{"formula": "Fe2ErSi2", "sg": "I4/mmm, tetragonal", "case": "+2% (001) biaxial strain, out-of-plane dimension fixed", "xc": "r²SCAN", "spin polarization around the Fermi energy [%]": -60.11, "maximum spin magnetic moment on a single atom [Bohr magnetons]": 2.853}